Simulation summary

Task: estimate the transition-state theory on optB88-vdW//r2SCAN+rVV10 result for the reaction [C4H9S]* + HfCp(NMe2)3 → NMe2* + [C4H9S]Hf(C5H5)(NMe2)2* (HfCp(NMe2)3 = (cyclopentadienyl)tris(dimethylamido)hafnium) at a full inhibitor layer of diethyl sulfide (bound by Et2S → C4H9S* + ½ H2; 2.7 per nm²), less one molecule per cell, on bare Cu(111) (1.48 nm² cell, gas at 10 Pa) (remark: not checked against measurements; an unconfirmed saddle; the product can fall back, so it assumes a further step that takes 1 s; with estimated vibrations).
Answer: log10 of the net rate per site in s⁻¹, ignoring competing reactions (150 °C) -18.1, log10 of the net rate per site in s⁻¹, ignoring competing reactions (250 °C) -17.6 and log10 of the net rate per site in s⁻¹, ignoring competing reactions (350 °C) -17.3

Task: estimate the DD-RSH-CAM result for a C interstitial defect in rhombohedral Bi2Te3 (remark: a lower state may be missing; spin-orbit coupling matters here, and is left out; a charge may not be stable; this method missed its lab check).
Answer: transition level above valence band (+4/+2) 0.05 eV, transition level below conduction band (+4/+2) 0.65 eV, transition level above valence band (+2/-2) 0.27 eV and transition level below conduction band (+2/-2) 0.42 eV

Task: estimate the r2SCAN+rVV10 result for wurtzite AlN with Sc on 16.7% of the cation sites ((0001) film at 0% biaxial strain, one quasi-random Al40Sc8N48 cell).
Answer: mean Born effective charge of Al (perpendicular to c) 2.58 e, mean Born effective charge of Al (along c) 2.72 e, mean Born effective charge of Sc (perpendicular to c) 2.96 e, mean Born effective charge of Sc (along c) 3.23 e, mean Born effective charge of N (perpendicular to c) -2.64 e and mean Born effective charge of N (along c) -2.80 e

Task: estimate the r2SCAN-D4//ωB97X-D3(BJ) result for the gas-phase reaction MoO2Br2 + Si(OCH3)(OSiH3)3 → MoO2(CH3O)Br + SiBr(OSiH3)3 (second reactant: a molecular model of a methoxy group; surface modeled: silica) (remark: not checked against measurements).
Answer: reaction enthalpy at 298 K 32.0 kJ/mol

Task: estimate the PBEsol ΔSCF on r2SCAN+rVV10 geometries result for a Cl atom (bonded to Mo, and to 3 W of the surface; one of 2 alike) of intact adsorbed MoCl5 on bare W(110) (coverage 0.88 per nm²) (remark: not checked against measurements; may be in another magnetic state; at best metastable, as a reacted form is lower).
Answer: core-level Cl 2p3/2 binding-energy shift (relative to Cl bonded to H in gaseous HCl, after adding the adsorbate-free surface's work function) -2.86 eV

Q: What does LAK on r2SCAN geometries give for an O atom (bonded to 2 In, 1 Ga and 1 Zn; 2.75 Å from the defect) at interstitial H (charge -1; as H on metal; nearest metals Ga at 1.6 Å, In at 2.2 Å, Ga at 3.0 Å, Zn at 3.0 Å and Ga at 3.3 Å) in amorphous mixed oxide of indium, gallium and zinc in the atomic proportions 2:3:1 (remark: such values missed their lab check; a learned potential made the glass; usually not the lowest form at this charge; includes a lasting rearrangement of the glass; the sign means little, as η is near 1)?
A: The quadrupole coupling C_Q of ¹⁷O is -2.28 MHz.

Task: estimate the LDA on r2SCAN+rVV10 geometries result for Y in place of Zr paired with a vacancy of O at the 180° domain wall on (010) in polar orthorhombic (Pca21) ZrO2 (with the tetragonal pattern kept and the polar layers in register, charge +1, defect at (0, 0, 0) and (0.25, -0.25, 0.25) of the non-polar parent's cell, 3-fold O site, one defect per 54 Å² of wall) (remark: not checked against measurements; the defect's form is only metastable; the wall slides freely from some places; uncorrected for its images' field, which can attract the wall).
Answer: binding energy to the wall (positive if they attract) 0.458 eV

Task: estimate the r2SCAN result for an In atom (bonded to 6 O; 3.26 Å from the defect) at interstitial H (charge +1; as a hydroxyl; nearest metals In at 2.4 Å, Zn at 2.5 Å, In at 2.6 Å, Zn at 2.9 Å and In at 3.2 Å) in amorphous ternary oxide containing indium and zinc in a mole ratio of 5 to 1 (remark: such values missed their lab check, which had only other elements; a learned potential made the glass).
Answer: quadrupole coupling C_Q of ¹¹⁵In -182 MHz and field-gradient asymmetry η 0.17

Task: estimate the LDA result for polar o-HfO2 with 75% of the cations replaced by Zr (zero stress, single Zr24Hf8O64 SQS, homogeneous polarization switching via the tetragonal phase) (remark: not checked against measurements).
Answer: switching barrier 47.3 meV per formula unit, energy of the reversed state relative to the start, with the dopants left in place 0.0 meV per formula unit and spontaneous polarization (half the charge switched along c) 56.6 μC/cm²

Q: What does r2SCAN give for a Zn atom (bonded to 4 O; 3.37 Å from the defect) at interstitial H (charge -1; as a hydroxyl; nearest metals In at 2.6 Å, Zn at 2.6 Å, Ga at 2.7 Å, In at 2.7 Å and In at 2.7 Å) in amorphous InGaZnO4 (a-InGaZnO4) (remark: such values missed their lab check; a learned potential made the glass; metals trap two of the electrons, and in HSE06 such forms are almost never as stable as charge +1)?
A: The quadrupole coupling C_Q of ⁶⁷Zn is -13.2 MHz and the field-gradient asymmetry η is 0.27.

Q: What does r2SCAN-D4//ωB97X-D3(BJ) give for the gas-phase dissociative electron attachment e⁻ + InMe(AsH3) → InMe⁻ + AsH3 (remark: not checked against measurements)?
A: The thermochemical threshold energy at 0 K is -0.16 eV.

Task: estimate the rev-vdW-DF2 result for the dissociation AlH(Me-amd)* → AlH* + Me-amd* on the Al/Ni-terminated NiAl(110) surface (Me-amd: N,N'-dimethylacetamidinate) (remark: this method puts whole depositions too far uphill).
Answer: reaction energy (each species adsorbed separately) 0.66 eV

Task: estimate the r2SCAN result for an O atom (neighbours Ga at 1.90 Å (which has 4 O), In at 2.09 Å (5 O), Ga at 2.15 Å (4 O), In at 2.48 Å (6 O); 2.28 Å from the defect) at an O vacancy (charge +1; the missing O was bonded to 2 In and 2 Ga; nearest metals Ga at 1.8 Å, Ga at 1.9 Å, In at 2.6 Å, In at 2.9 Å and Ga at 3.4 Å) in amorphous In-Ga oxide (In:Ga = 2:1) (remark: a learned potential made the glass; this form is never the stable one in HSE06).
Answer: net s spin on the atom (in its PAW sphere) 0.006 electrons and net p spin on the atom (in its PAW sphere) 0.057 electrons

Task: estimate the r2SCAN on r2SCAN+rVV10 geometries result for a C atom (bonded to H, 2 C and Pt; one of 2 alike) of intact adsorbed Pt(MeCp)Me3 on bare Ru(0001) (coverage 0.99 per nm²) (remark: partly dissociated, with a bond stretched by over 18%; at best metastable, as a reacted form is lower).
Answer: Bader charge of C (ground state) -0.17 e, Bader charge of C (with the core hole, counting its charge) -1.18 e, adsorbate's gain of Bader electrons with the core hole (which overstates the charge transfer) 0.77 and range of the initial-state C 1s shifts over the like atoms (highest less lowest) 0.25 eV

Q: What does PBEsol give for wurtzite ZnO with Be on 33.3% of the cation sites (stress-free, one quasi-random Zn32Be16O48 cell, single domain) (remark: not checked against measurements)?
A: The elastic constant C11 is 237 GPa, the elastic constant C12 is 119 GPa, the elastic constant C13 is 110 GPa, the elastic constant C33 is 254 GPa and the elastic constant C44 is 54 GPa.

Q: What does HSE06 give for an O vacancy near the interface of monoclinic HfO2(001) on amorphous SiO2 (6.0 Å into the amorphous SiO2 from interface 1, total charge 0, reaction: Si-Si + H2 → Si-H + H-Si) (remark: one path at one site in one model; an end point may not be fully relaxed; not checked against measurements)?
A: The energy of the transition state relative to the neutral site alone and H2 in the gas is 2.64 eV and the energy of the final state relative to the neutral site alone and H2 in the gas is 0.14 eV.